* monoclinic ZrO2 (P21/c), interstitial O, charge -1, spin 1/2, about C1 symmetry, nucleus: Zr with 8 O at 2.08 to 2.33 Å, 2.11 Å from the atom with the most spin: r2SCAN on HSE06 geometries (remark: this charge is never the stable one) ⁹¹Zr nuclear quadrupole coupling constant (NQCC) 24.8 MHz, net unpaired spin inside the atomic Voronoi polyhedron -0.017 electrons